First-principles data

| compound | symmetry | theory | result |
|---|---|---|---|
| Al2BP3 | Imm2 | SOGGA11 | calculated band gap 0.41 eV |
| zinc-blende GaSb | F-43m, no. 216 | r2SCAN | volume 28.8 Å³ per atom |